Q: What does r²SCAN with HSE06 band edges give for substitutional Mg on the Si site (Mg_Si) in orthorhombic Si₂ON₂ [Cmc2₁] (remark: a charge may not be stable; an unsure finite-size correction; the carriers may be the host's own; the host's gap may be too narrow; the carriers probably lie mostly on the host's atoms)?
A: The transition level above valence band (+4/+2) is 0.30 eV and the transition level below conduction band (+4/+2) is 6.31 eV.

Q: What does hybrid DFT (HSE06) give for Cr substitution at W paired with a neighbouring H adatom, free-standing 2D 2H-WSe₂ (remark: the same atoms are lower as another defect; such values missed their lab check)?
A: The transition level above valence band (-1/-2) is 2.36 eV, the transition level below conduction band (-1/-2) is -0.29 eV and the transition level relative to the vacuum level (-1/-2) is -3.11 eV.